* amorphous In-Ga oxide (In:Ga = 3:1), Ga atom (bonded to 4 O; 2.66 Å from the defect) at an O vacancy holding one H (charge +1; as H on metal; the missing O was bonded to 1 In and 2 Ga; nearest metals Ga at 1.7 Å, In at 2.2 Å, Ga at 2.4 Å, Ga at 2.7 Å and Ga at 3.5 Å): HSE06 on r2SCAN geometries (remark: such values missed their lab check; a learned potential made the glass) quadrupole coupling C_Q of ⁷¹Ga -9.0 MHz
* the reaction ZnF2* → ZnF* + F* on W(110): harmonic transition-state theory on RPBE//rev-vdW-DF2 (remark: an adsorbate has partly split; no saddle, as the path falls straight to the products) log10 of the forward rate constant in s⁻¹ (200 °C) 10.3, log10 of the forward rate constant in s⁻¹ (300 °C) 10.6, log10 of the forward rate constant in s⁻¹ (400 °C) 10.8
* ZnInGaO4 in R3m, B on Ga's site, ordered model, neutral, 1e20 defects/cm³, averaged over directions: HSE06 (partly with r2SCAN force constants) + T-matrix and Boltzmann transport (remark: the same calculation in r2SCAN missed its lab check; the real, disordered material conducts heat much less well) lattice thermal conductivity at 300 K (with only the defect's mass change) 24.6 W/(m K), lattice thermal conductivity at 300 K (with only the defect's force-constant change) 21.1 W/(m K)
* oxygen vacancy with incorporated nitrogen near the interface of amorphous SiO2 on amorphous InGaZnO4, model 2, in the amorphous InGaZnO4, 3.2 Å away from interface 1: TASK (remark: one site in one model; shallow levels aren't counted) stable charge with the Fermi level at the VBM of amorphous InGaZnO4 1 e, stable charge with the Fermi level at the CBM of amorphous InGaZnO4 -1 e
* antiparallel PtSe2/HfSe2 heterobilayer with AbC BaC stacking (PtSe2 on top), site order bottom to top, uppercase = anion, coherently strained layers: r2SCAN+rVV10 (remark: not checked against measurements) valence band maximum relative to the vacuum above (at 0.24 of the way from Γ to K) -5.934 eV, share of the valence band maximum on layer 1 from the bottom 21 %, share of the valence band maximum on layer 2 from the bottom 79 %, conduction band minimum relative to the vacuum above (at M) -5.172 eV, share of the conduction band minimum on layer 1 from the bottom 99 %, share of the conduction band minimum on layer 2 from the bottom 1 %
* P at the Σ3 (112)[1-10] symmetric tilt grain boundary in fcc Cu, one solute atom per 0.63 nm²: DFT (r2SCAN) (remark: not checked against measurements) free-surface segregation energy from a substitutional site in bulk Cu (negative if bound) (solute left where the cleavage finds it) -0.92 eV
* alpha-quartz SiO2 in #154, vanadium atom occupying a Si lattice site, overall spin moment 1 μB when the defect charge is 0, 2 μB when it is -1: HISS + one-dimensional multiphonon theory with HSE06 coupling (remark: such values missed their lab check badly, and real capture can be far faster) direct multiphonon capture cross-section at 300 K (electron capture at charge 0) 9.3e-23 cm²
* one Cr atom on a free-standing 1H-MoSe2 sheet missing one complete MoSe_6 trigonal prism: RPBE on r2SCAN+rVV10 geometries (remark: the same calculation in r2SCAN+rVV10 missed its lab check; the empty opening is metastable) energy relative to the free atom (at the transition state for passing through) -4.10 eV, energy relative to an adatom on the pristine sheet (at the transition state for passing through) -3.45 eV
* Mo(110) surface carrying 1.2 adsorbed chlorine atoms per nm², with no termination before adsorption, surface area of 0.84 nm² per cell: r2SCAN+rVV10 number of broken back bonds in the cell 0.0
* bare wurtzite ZnO(10-10), ordered monolayer of the phosphonic acid C8H19O3P (R-PO(OH)2 → RPO3H* + H*, R = octyl, H* on a surface anion), surface density 2.98 molecules per nm², 1 in each cell: r2SCAN+rVV10 on rev-vdW-DF2 geometries (remark: this kind of calculation missed its lab check; such changes were mostly too negative) change in work function on coating (the step in the vacuum level, with no band bending) -0.52 eV
* freestanding Hf0.5Zr0.5O2 membrane with (100) faces and 6 cation layers, derived from the antipolar orthorhombic Pbca polymorph, indexed with a = 10.0 Å, b = 5.2 Å, c = 5.1 Å, alternating Hf/Zr layers, coverage of 4 H2O per 27 Å² surface cell on each side: HSE06 on r2SCAN+rVV10 geometries (remark: the same calculation in r2SCAN+rVV10 missed its lab check) surface energy (mean of both faces, relative to the crystal and free H2O at 0 K) -0.65 J/m2, energy change from the bare film (per H2O taken up, negative if favorable) -1.030 eV
* a-InGaZnO (In:Ga:Zn = 3:1:1), O atom (bonded to 4 In; 3.93 Å from the defect) at an O vacancy (charge 0; the missing O was bonded to 3 In; nearest metals In at 1.7 Å, In at 1.8 Å, In at 2.2 Å, In at 3.2 Å and Ga at 3.6 Å): LAK on r2SCAN geometries (remark: such values missed their lab check; a learned potential made the glass) quadrupole coupling C_Q of ¹⁷O 2.52 MHz
* a-InGaZnO (In:Ga:Zn = 4:2:3), O atom (bonded to 2 In and 1 Ga; 2.86 Å from the defect) at interstitial H (charge +1; as a hydroxyl; nearest metals Ga at 2.4 Å, In at 2.7 Å, Ga at 2.8 Å, In at 2.8 Å and In at 2.8 Å): DFT (r2SCAN) (remark: not checked against measurements; a learned potential made the glass; without the cell's charged background, about 0.2 eV higher per unit of positive charge; with the core hole its sign may differ) initial-state O 1s binding-energy shift (relative to its element's mean in the defect-free film) -0.25 eV, initial-state O 1s binding-energy shift (relative to the same atom without the defect) 0.20 eV
* bare TiN(100), ordered monolayer of the phosphonic acid C6H7O3P (R-PO(OH)2 → RPO3* + H2, R = phenyl): BEEF-vdW on rev-vdW-DF2 geometries (remark: not checked against measurements; a small difference, which magnifies errors) reaction energy per added molecule (on going from 3.20 to 3.74 per nm², negative if favourable) 0.3 eV, reaction energy per added molecule (on going from 3.74 to 4.48 per nm², negative if favourable) -2.2 eV
* c-Si, V_Si, energetically preferred configuration in each charge state: DD-r2SCAN (remark: the spin is unsure) lowest principal value of the elastic dipole (positive if it expands the crystal) (charge -1, Fermi level at the valence band top) -24.9 eV, middle principal value of the elastic dipole (positive if it expands the crystal) (charge -1, Fermi level at the valence band top) -10.1 eV, highest principal value of the elastic dipole (positive if it expands the crystal) (charge -1, Fermi level at the valence band top) -3.1 eV
* wurtzite GaN with B on 16.7% of the cation sites, stress-free, one quasi-random Ga40B8N48 cell, single domain: hybrid DFT (HSE06) (remark: the same calculation in r2SCAN+rVV10 missed its lab check) piezoelectric constant d31 -0.9 pm/V, piezoelectric constant d15 -1.9 pm/V